Calculations on KBiPb (Imma) with PET-OMat-S (machine-learned potential) (remark: doubtful: the cell and its end members may not have kept one structure) yield an alloy formation enthalpy from the Fd-3m parent compounds KBi2 and KPb2 of -19.07 meV/atom.